DFT results

Crystal  Symmetry  Case  Method  Remark  Result
InS  -  two-dimensional structure  PBEsol+D3(BJ)  -  electron affinity 4.43 eV
TiV3C2AsP  Cm, monoclinic  -  HSE06 hybrid DFT  -  theoretical band gap 0.00 eV
Ti3Cu2Al  P4/mmm, tetragonal  -  AM05  -  density of states within about 0.4 eV of the Fermi level 1.073 states/eV per atom
Cr2Ni13  P-1, triclinic  neutral Ni monovacancy (site 7 of 7), 30 atoms per supercell  r2SCAN meta-GGA  -  mean outward shift of the defect site's first shell of neighbours -0.039 Å; largest shift of a host atom 0.081 Å
MgScZn3  Cmcm, orthorhombic  (001)-oriented surface, t_film = 8.7 Å  WC  -  theoretical band gap 0.00 eV
ZrAuZn2  Fm-3m, cubic  (110)-oriented surface, t_film = 9.0 Å  TM  doubtful  density of states within about 0.2 eV of the Fermi level 0.485 states/eV per atom
AgMnSe2  P-3m1, trigonal  (10-10)-oriented surface, t_film = 13.0 Å  r2SCAN+rVV10  -  surface energy 0.63 J/m²
WB2  R-3m, rhombohedral  (10-11)-oriented surface, t_film = 12.3 Å  r2SCAN+SOC  -  surface energy 2.91 J/m²
AuGaSe2  I-42m, tetragonal  -  r2SCAN-L  -  mean electron mass 0.49 electron masses
PtPd9Ag2  P4/mmm, tetragonal  -  HSE06 hybrid DFT  -  density of states within about 0.4 eV of the Fermi level 0.929 states/eV per atom
BaSrCa2Sb2O  I4mm, tetragonal  -  DFT-LDA  -  mean electron mass 0.15 electron masses
CsRbHgTe  F-43m, cubic  neutral Cs-on-Rb antisite, 32 atoms per supercell  SCAN+rVV10  -  theoretical widest gap near the Fermi level 2.107 eV; theoretical gap between filled and empty levels 2.107 eV
Pb3SSeTe  P21/m  -  DFT (PBEsol)  -  mean electron mass 0.26 electron masses
YRh3P  I4mm, tetragonal  Pt on the Rh site (12-fold site), 1/15 substitution  AM05  doubtful: it includes the strain energy of another functional's geometry  substitution energy -0.29 eV
TiMo  Pm-3m  -  PET-OMat-S (machine-learned potential)  -  energy of mixing from Mo and Ti in the Im-3m structure -82.55 meV/atom
Pt3S2Se4  -  Cl on the Se site (site 1 of 2) in a sheet, 1/12 substitution  r2SCAN meta-GGA  doubtful  work function 5.02 eV
Ca3AsP2  P-62m, hexagonal  neutral P monovacancy, 36 atoms per supercell  TASK  -  net spin moment of the cell 1 μB; largest spin moment on one atom 0.038 μB
Mg5Y  P4/mmm, tetragonal  (101)-oriented surface, t_film = 13.3 Å  TM  doubtful: it includes the strain energy of another functional's geometry  surface energy 1.06 J/m²
KAuBr3  -  (100)-cut slab, film thickness ~11 Å, plane indexed on the ordered lattice, Cl replacing the outermost Br atoms  HISS  -  theoretical smallest direct gap 1.046 eV
MnRhTe  F-43m, cubic  (110)-oriented surface, t_film = 10.7 Å  HSE06 hybrid DFT  -  theoretical band gap 0.00 eV
AgInS2  Pmn21, orthorhombic  P on the S site (next to 1 Ag and 3 In), 1/16 substitution  r2SCAN meta-GGA  -  substitution energy 0.74 eV
MgSn4Te5  R-3m, rhombohedral  (11-20)-oriented surface, t_film = 4.4 Å  r2SCAN meta-GGA  -  ionization potential 5.17 eV
MoAl  P4/nmm, tetragonal  (100)-oriented surface, t_film = 6.4 Å  WC  -  density of states within about 0.2 eV of the Fermi level 0.889 states/eV per atom
KBaBi  -  (11-20)-cut slab, ~12 Å thick, outermost K replaced by Au  EV93  doubtful  work function 2.65 eV